| crystal | symmetry | case | method | remark | result |
|---|---|---|---|---|---|
| SbO2F | Cc | oxygen-site nitrogen (NO), site 4a at 0.24 0.38 0.26 | HSE06 | - | (2+/3+) charge transition level above the VBM 1.04 eV; (2+/3+) charge transition level below the CBM 2.19 eV; (-/0) charge transition level above the VBM 2.98 eV; (-/0) charge transition level below the CBM 0.26 eV |
| monoclinic Ga2O3 | - | sulfur–beryllium complex (SO–BeGa) | PBE0 | - | (+/3+) charge transition level above the VBM 2.17 eV; (-/+) charge transition level above the VBM 2.48 eV |
| Ba6Sc2Al4O15 | P2/c | oxygen-site vacancy (VO), site 4g at 0.32 0.18 0.69 | r²SCAN with HSE06 band edges | further charges may be stable | (0/2+) charge transition level above the VBM 3.52 eV; (0/2+) charge transition level below the CBM 1.85 eV; (-/0) charge transition level above the VBM 4.92 eV; (-/0) charge transition level below the CBM 0.45 eV; (2-/-) charge transition level above the VBM 5.16 eV; (2-/-) charge transition level below the CBM 0.21 eV |
| Ag2ScInO4 | P-3m1 | silver-site strontium (SrAg) | HSE06 | - | (0/+) charge transition level above the VBM 2.13 eV; (0/+) charge transition level below the CBM 0.05 eV |
| high-temperature monoclinic BiPO4 | - | oxygen-site nitrogen (NO), site 2e at 0.76 0.25 0.32 | r²SCAN with HSE06 band edges | - | (0/+) charge transition level above the VBM 0.82 eV; (0/+) charge transition level below the CBM 4.47 eV; (-/0) charge transition level above the VBM 1.68 eV; (-/0) charge transition level below the CBM 3.61 eV |
| Pb2(BO3)Br | P321 | oxygen-site vacancy (VO) | HSE06 | further charges may be stable | (0/2+) charge transition level above the VBM 2.34 eV; (0/2+) charge transition level below the CBM 1.94 eV |
| Mg4ZrN4 | P-1 | magnesium-site aluminum (AlMg), site 2i at 0.26 0.74 0.5 | HSE06 | - | (0/+) charge transition level above the VBM 2.38 eV; (0/+) charge transition level below the CBM 0.03 eV |
| CaSi(BO3)2 | R-3 | boron-site beryllium (BeB) | r²SCAN with HSE06 band edges | further charges may be stable | (-/0) charge transition level above the VBM 2.23 eV; (-/0) charge transition level below the CBM 5.63 eV |
| alpha-GeTe | - | ruthenium in an interstitial position (Ru_i) | r²SCAN+rVV10 with HSE06 band edges | - | (0/+) charge transition level above the VBM 0.00 eV; (0/+) charge transition level below the CBM 0.72 eV; (-/0) charge transition level above the VBM 0.37 eV; (-/0) charge transition level below the CBM 0.36 eV; (2-/-) charge transition level above the VBM 0.43 eV; (2-/-) charge transition level below the CBM 0.29 eV |
| Ga4Sb3As | I-42m | interstitial Sb | r²SCAN+rVV10 with HSE06 band edges | further charges may be stable | (-/+) charge transition level above the VBM 0.46 eV; (-/+) charge transition level below the CBM 0.41 eV |
| Au3NbTe4 | P-43m | Te vacancy | r²SCAN+rVV10 with HSE06 band edges | - | (-/0) charge transition level above the VBM 0.92 eV; (-/0) charge transition level below the CBM 0.66 eV; (2-/-) charge transition level above the VBM 1.24 eV; (2-/-) charge transition level below the CBM 0.33 eV |
| Sr2Hf3O8 | C2/m | oxygen interstitial (O_i) | r²SCAN with HSE06 band edges | - | (2-/-) charge transition level above the VBM 3.52 eV; (2-/-) charge transition level below the CBM 2.43 eV |
| 2H-ZnSe | - | zinc-site lithium (LiZn) | DD-RSH-CAM | further charges may be stable | (-/+) charge transition level above the VBM 0.21 eV; (-/+) charge transition level below the CBM 2.90 eV |
| Ca2AuSb | Fm-3m | interstitial H | DD-RSH-CAM | - | (0/+) charge transition level above the VBM 0.18 eV; (0/+) charge transition level below the CBM 0.00 eV |
| monoclinic CaGa2O4 | - | oxygen-site nitrogen (NO), site 4e at 0.14 0.74 0.07 | r²SCAN with HSE06 band edges | - | (2+/3+) charge transition level above the VBM 0.95 eV; (2+/3+) charge transition level below the CBM 3.93 eV; (-/0) charge transition level above the VBM 2.93 eV; (-/0) charge transition level below the CBM 1.95 eV |
| cubic SrTiO3 | - | antisite strontium on the titanium sublattice (SrTi) | HSE06 | further charges may be stable; By its imaginary polar vibration the perfect crystal would distort at 0 K, and these numbers are for the undistorted form | (2-/-) charge transition level above the VBM 0.63 eV; (2-/-) charge transition level below the CBM 2.71 eV |